HSE06 on r2SCAN+rVV10 geometries predicts that Hf0.5Zr0.5O2, tetragonal, S.G. P42/nmc, 6.25% of cation sites occupied by Si (in-plane lattice fixed to the polar phase's (111) plane at +1% biaxial strain, most stable orientation of this phase, one Hf15Zr15Si2O64 special quasirandom structure) (remark: the same calculation in r2SCAN+rVV10 missed its lab check; the monoclinic phase is strongly distorted; the tetragonal cell is distorted, and is tetragonal only on average) has an energy relative to the monoclinic film of -38.3 meV per formula unit. r2SCAN predicts that polar orthorhombic ZrO2 (space group 29) with a cation-site Si fraction of 6.25% (in-plane lattice fixed to the polar phase's (001) plane at +1% biaxial strain, most stable orientation of this phase, one Zr30Si2O64 special quasirandom structure) (remark: not checked against measurements; the best-oriented polar phase is strongly distorted) has an energy relative to the monoclinic film of 45.7 meV per formula unit.